First-principles data

When Au3PO4 (P-43m, No. 215) is calculated with r2SCAN, the V/N is 14.7 Å³/atom.
When Cs2LiNF6 (Fm-3m, No. 225) (at 9 GPa) is calculated with r2SCAN, the V/N is 13.1 Å³/atom.
We ran PBEsol on Cd2Zn5S5Se2 (R3m, No. 160) and found that its ΔE_f is -0.70 eV atom⁻¹.
When TaAl2 (Pnma, No. 62) is calculated with PBEsol, the ΔE_f is -0.27 eV atom⁻¹.
We ran r2SCAN on AgCu2PbSe4 (I-42m, No. 121) and found that its density is 6.396 g cm⁻³, its mean nearest-neighbour distance is 2.461 Å, its unit cell dimension a is 5.793 Å, its c-axis lattice parameter is 11.73 Å and its average Pb-site bond length (4 nearest neighbors) is 2.711 Å.
We ran r2SCAN on In6AlAs6P (R3m, No. 160) and found that its direction-averaged hole mass m_h (harmonic mean) is 0.085 mₑ.
When Sc8Mn3SnN2 (Amm2, No. 38) (on the lattice of Sc8SnGe3N2) is calculated with HSE06, the net spin moment is 0.62 μB/atom.
When VMoPt14 (Imm2, No. 44) is calculated with r2SCAN, the V/N is 15.2 Å³/atom.
When BaSrSnO4 (Cmc2_1, No. 36) is calculated with rigid-ion Morse (force field) (remark: doubtful), the V/N is 15.7 Å³/atom.
We ran LAK on Ti4NiGaN2 (P-6m2, No. 187) (-0.5% uniaxial strain along [1-100]) and found that its average DOS within approximately ±0.2 eV of the Fermi level is 0.627 states/eV per atom.
When YAsO4 (yttrium arsenate) (P2_1/c, No. 14) is calculated with r2SCAN, the ΔE_f is -2.43 eV atom⁻¹.
We ran MACE-MPA-0 (machine-learned potential) on Cs2Ba2PAs (P4mm, No. 99) (remark: without LO-TO splitting) and found that its ω_max(Γ) is 192 cm-1.
When BaScCoO6 (P312) is calculated with PBEsol+DMFT, the max. long-lived d moment (PM state) is 1.954 Bohr magnetons and the largest instantaneous d-shell moment m_inst is 2.450 Bohr magnetons.
We ran PBEsol on LiScPdNi (F-43m) and found that its V/N is 14.4 Å³/atom.
When Ag2AlSbSe4 (Cmme, No. 67) is calculated with r2SCAN, the ΔE_f is -0.35 eV atom⁻¹.
When Cs2NiBr5 (P4/mmm, No. 123) is calculated with WC, the net spin moment is 0.00 μB/atom.
We ran PBEsol on MgNiSn2O6 (R3, No. 146) (spins alternating (10-11) planes) and found that its V/N is 11.2 Å³/atom.
When CuAsSeTe (R-3m) is calculated with r2SCAN+D3(BJ), the direction-averaged hole mass m_h (harmonic mean) is 0.358 mₑ.
We ran SCAN on WTiS2Se2 (P3m1, No. 156) and found that its average DOS within approximately ±0.2 eV of the Fermi level is 0.300 states/eV per atom.
When RuCo2CuAl4 (I4/mmm, No. 139) is calculated with r2SCAN, the V/N is 12.2 Å³/atom.
When Rb2O8IBr (I-4m2, No. 119) (at 7.5 GPa) is calculated with SG4, the computed band gap E_g is 2.36 eV.
When NbMo (Pm-3m, No. 221) (-1% uniaxial strain along [110]) is calculated with PET-OMAD-S (machine-learned potential), the elastic strain energy is 0.725 meV per atom and the σ_uniaxial (tensile > 0) is -1.386 GPa.
We ran r2SCAN on CaFe2Si2 (I4/mmm) (-1% uniaxial strain along [001]) (remark: doubtful) and found that its V/N is 15.6 Å³/atom.
When monoclinic CaGe2O5 is calculated with MVS, the conduction-band effective mass is 0.36 mₑ.